Task: estimate the r2SCAN + SOC result for Sc3Co8Ge in R3m.
Answer: anisotropy constant K 0.16 MJ/m³, E_MAE 0.020 meV per magnetic atom, anisotropy field B_a 0.49 T, dimensionless magnetic hardness (κ) 0.56 and theoretical limit of the magnetic energy product (BH)_max 126 kJ/m³

Q: What does r2SCAN+rVV10 give for HgSnSe in Cmcm?
A: The EFG V_zz (Hg) is -15.8 ×10²¹ V/m², the quadrupole asymmetry parameter for mercury is 0.15, the Hg NQCC (absolute value) is 148 MHz and the max. NQR freq. (Hg) is 74.2 MHz.

Task: estimate the DFT-r2SCAN result for Ir-193 Moessbauer spectrometry of Nb14FeIr in P4/mmm.
Answer: Mössbauer quadrupole splitting of iridium 0.38 mm/s, EFG V_zz (Ir) 2.47 ×10²¹ V/m² and quadrupole asymmetry parameter for iridium 0.00

Task: estimate the r2SCAN+rVV10 result for Os-189 Moessbauer spectrometry of TlOsHCl6 in Cm.
Answer: e²qQ for Os 20.62 mm/s, EFG V_zz (Os) 29.0 ×10²¹ V/m² and quadrupole asymmetry parameter for osmium 0.75

Task: estimate the HSE06 + SOC result for hole carriers in Sr2CaSe3 in P-3m1.
Answer: maximum S²σ/τ at 900 K 26 ×10¹⁰ W/(m K² s)

Task: estimate the DFT-r2SCAN result for VCrIr6 in P-6m2.
Answer: Néel temperature 201 K, mean-field ordering temperature 289 K, energy span of the magnon dispersion 233 meV and maximum spin-wave velocity 25 km/s

Q: What does r2SCAN + SOC give for NbFe6Ge6 in P6/mmm?
A: The Fe orbital magnetic moment (spin quantization axis along c) is 0.060 μ_B and the m_orb(Fe) for M ∥ a is 0.058 μ_B.

Task: estimate the r2SCAN shifted to the HSE06 gap result for Yb2MgRuO6 in R-3.
Answer: α at 589 nm (direct transitions only) 0.00 per μm

Q: What does DFT-r2SCAN give for Hf2Ti3N4 in P-3m1?
A: The single-crystal elastic constant C44 is 137 GPa.

Q: What does DFT-r2SCAN give for the Cu 2p core level of spinel Cu2GeO4 in I41/amd (reference: copper, in space group 225) (remark: Divalent Cu's line probably comes out about 2 eV too low, so even the shift's sign may be wrong)?
A: The E_B referred to the valence-band maximum (VBM) is 930.95 eV, the core-level shift is -1.75 eV, the initial-state contribution to the binding energy shift is -0.69 eV and the screening contribution to the core-level shift is -1.06 eV.

Q: What does r2SCAN + SOC give for Fe4CuZn4 in I4/mmm?
A: The Fe orbital magnetic moment (spin quantization axis along c) is 0.046 μ_B and the m_orb(Fe) for M ∥ a is 0.055 μ_B.

Task: estimate the DFT-r2SCAN result for Ta2MnSi3 in P6_3/mmc.
Answer: magnon stiffness constant D 570 meV Å² and exchange stiffness coefficient 3.0 pJ/m

Q: What does r2SCAN+rVV10 give for P63/mmc Zr(0001) on F-43m BP(111)B (remark: this method failed a lab check: work of separation)?
A: The interfacial work of separation is 3.70 J/m².

Q: What does r2SCAN+rVV10 give for Ir-193 Moessbauer spectrometry of KLiIrBr6 in P-31c?
A: The Mössbauer quadrupole splitting of iridium is -4.06 mm/s, the EFG V_zz (Ir) is -26.3 ×10²¹ V/m² and the quadrupole asymmetry parameter for iridium is 0.08.

Q: What does r2SCAN + SOC give for Co2MnIn in P4/mmm?
A: The Mn orbital magnetic moment (spin quantization axis along c) is 0.012 μ_B and the m_orb(Mn) for M ∥ a is 0.016 μ_B.

Task: estimate the DFT-r2SCAN result for MoMn2 in Fd-3m (remark: The state that began with all its spins parallel has moments of quite other sizes, and lies 190 meV per spin above this order in r2SCAN, which is far less than in the model. So its spins don't follow the model, and none of these values can be relied on).
Answer: paramagnetic Curie–Weiss temperature -2710 K

Task: estimate the r2SCAN with HSE06 band edges result for a vanadium-for-molybdenum substitution in scheelite-type barium molybdate (Δμ at the growth limit of lowest defect ΔH_f).
Answer: formation energy in the +2 charge state with the Fermi level at the valence band maximum -0.93 eV, formation energy in the +1 charge state with the Fermi level at the valence band maximum 0.09 eV, formation energy in the 0 charge state with the Fermi level at the valence band maximum 1.63 eV and formation energy in the -1 charge state with the Fermi level at the valence band maximum 3.58 eV

Task: estimate the DFT-r2SCAN result for HfIrPd2 in P4/mmm.
Answer: Ir NQCC (absolute value) 202 MHz, max. NQR freq. (Ir) 101 MHz and quadrupole asymmetry parameter for palladium 0.08

Q: What does r2SCAN+rVV10 give for HgCdS2 in I-42d?
A: The EFG V_zz (Hg) is 0.23 ×10²¹ V/m², the quadrupole asymmetry parameter for mercury is 0.00, the Hg NQCC (absolute value) is 2.12 MHz and the max. NQR freq. (Hg) is 1.06 MHz.

Q: What does r2SCAN+rVV10 give for Au-197 Moessbauer spectrometry of AgAu2GeTe4 in I-42m?
A: The Mössbauer quadrupole splitting of gold is -0.19 mm/s, the EFG V_zz (Au) is -1.78 ×10²¹ V/m² and the quadrupole asymmetry parameter for gold is 0.00.

Task: estimate the r2SCAN + SOC result for LaMgCo2Ge2 in P4mm.
Answer: anisotropy constant K -0.069 MJ/m³ and E_MAE -0.024 meV per magnetic atom

Q: What does DFT-r2SCAN give for Ag4AuGa3 in I4/mmm?
A: The EFG V_zz (Au) is -7.37 ×10²¹ V/m², the quadrupole asymmetry parameter for gold is 0.00, the Au NQCC (absolute value) is 97.5 MHz and the max. NQR freq. (Au) is 48.8 MHz.

Q: What does DFT-r2SCAN give for CaYAuZn in P4mm?
A: The EFG V_zz (Au) is -10.3 ×10²¹ V/m², the quadrupole asymmetry parameter for gold is 0.00, the Au NQCC (absolute value) is 136 MHz and the max. NQR freq. (Au) is 67.8 MHz.

Task: estimate the DFT-r2SCAN result for Hf2TiAu in P4/mmm.
Answer: EFG V_zz (Hf) 2.58 ×10²¹ V/m², Hf NQCC (absolute value) 210 MHz and max. NQR freq. (Hf) 45.0 MHz